Simulation summary

According to r2SCAN with a full core hole, an O atom (of a hydroxyl; neighbours Ga at 2.02 Å (which has 5 O), Zn at 2.02 Å (5 O), Ga at 2.08 Å (5 O); H at 0.970 Å; 0.97 Å from the defect) at interstitial H (charge +1; as a hydroxyl; nearest metals Ga at 2.4 Å, Ga at 2.7 Å, Zn at 2.7 Å, Ga at 2.8 Å and Ga at 3.2 Å) in amorphous InGaZnO4 (a-InGaZnO4) (1 eV broadening, energy scale calibrated to ZnO's measured peak) (remark: not checked against measurements; a learned potential made the glass; includes a lasting rearrangement of the glass) has an oxygen K-edge photoabsorption cross section at peak 1 of 2 of 1.52 Mb and a σ_peak (O K-edge, 2nd of 2 peaks) of 0.77 Mb.